DFT results

We ran DFT (PBEsol) on Ti6C in Cmmm and found that its E$_f$ is -0.23 eV per atom.
When the potassium thallium vanadium selenide K$_2$TlVSe$_4$ in #121 (-1% strain applied along the [001] axis) is calculated with PET-OMat-S+D3(BJ) (machine-learned potential) (remark: without LO-TO splitting), the highest-frequency Γ mode without LO–TO splitting is 371 cm⁻¹.